First-principles data

| compound | space group | system | method | result |
|---|---|---|---|---|
| tetragonal Ti2NbAu | P4/mmm, No. 123 | - | r2SCAN+SOC | density of electronic states g(E) within roughly 0.2 eV on either side of the Fermi level 1.034 states/eV per atom; mean magnitude of the group velocity on the Fermi surface 3.291 10⁵ m/s |
| cubic Y3SiC | Pm-3m, No. 221 | - | DFT (r2SCAN) | density of electronic states g(E) within roughly 0.2 eV on either side of the Fermi level 0.419 states/eV per atom |
| TaWSe3S | Pm | +1.5% biaxial strain in the (001) plane | rMS-RPBEl | density of electronic states g(E) within roughly 0.2 eV on either side of the Fermi level 0.459 states/eV per atom |
| trigonal BaIrRhO6 | P312, No. 149 | -0.5% uniaxial strain along [0001] | DFT (PBEsol) | density of electronic states g(E) within roughly 0.2 eV on either side of the Fermi level 0.657 states/eV per atom; E(ε) − E(0) 0.088 meV/atom; longitudinal stress in uniaxial tension (+) or compression (−) -0.375 GPa |
| Ta2Se | P4/nmm | +0.8% uniaxial strain along [100] | HSE06+D3(BJ) | density of electronic states g(E) within roughly 0.2 eV on either side of the Fermi level 0.398 states/eV per atom; E(ε) − E(0) 0.734 meV/atom; longitudinal stress in uniaxial tension (+) or compression (−) 1.677 GPa |
| orthorhombic BaPtAu4 | Cmmm, No. 65 | at 1 GPa | DFT (r2SCAN) | density of electronic states g(E) within roughly 0.2 eV on either side of the Fermi level 0.279 states/eV per atom |
| cubic AuSn2 | Fm-3m, No. 225 | - | DFT (r2SCAN) | density of electronic states g(E) within roughly 0.2 eV on either side of the Fermi level 0.507 states/eV per atom |
| Ta3W | P4/mmm | - | DFT (r2SCAN) | density of electronic states g(E) within roughly 0.2 eV on either side of the Fermi level 1.023 states/eV per atom; mean magnitude of the group velocity on the Fermi surface 5.913 10⁵ m/s; G_H 76.82 GPa; Young's modulus (Voigt–Reuss–Hill average) 207.4 GPa; elastic constant C11 324.1 GPa; elastic constant C12 183.1 GPa |